DFT results

MnSeTe, 2D sheet, two monolayers stacked with a 180° twist, selenium above selenium by r2SCAN+rVV10 → density of states within about 0.2 eV of the Fermi level 0.341 states/eV per atom, spin polarisation near the Fermi level 76.69 %, largest spin moment on one atom 3.578 μB, binding energy of the two layers 0.367 J/m²
Ni$_3$GaTe$_2$, 2D sheet, 2L, parallel orientation, Te eclipsing Te by r2SCAN+D3(BJ) → density of states within about 0.2 eV of the Fermi level 0.586 states/eV per atom, binding energy of the two layers 0.359 J/m²
TaSe2, sheet, two layers, parallel, Se over a deeper Se by HSEsol → density of states within about 0.2 eV of the Fermi level 0.470 states/eV per atom
Mn$_2$SSe$_2$, 2D sheet, 2L, parallel orientation, Se eclipsing Se by HSE06 → density of states within about 0.2 eV of the Fermi level 0.209 states/eV per atom, spin polarisation near the Fermi level 100 %, largest spin moment on one atom 4.215 μB
Ti$_2$PSe$_2$, 2D sheet, 2L, parallel orientation, Se eclipsing Se by LDA → density of states within about 0.2 eV of the Fermi level 0.408 states/eV per atom
CoSe (cobalt monoselenide), 2D sheet, 2L, parallel orientation, Se eclipsing Se by rVV10 → density of states within about 0.2 eV of the Fermi level 1.042 states/eV per atom, binding energy of the two layers 0.396 J/m²
SnAsSe3, sheet, two layers, turned 180°, Se over Se by r2SCAN+D3(BJ) → density of states within about 0.2 eV of the Fermi level 0.483 states/eV per atom, binding energy of the two layers 0.222 J/m²
PbSnSe$_2$, 2D sheet, double layer, interlayer rotation 180°, Pb at the Se top site by r²SCAN → density of states within about 0.2 eV of the Fermi level 0.258 states/eV per atom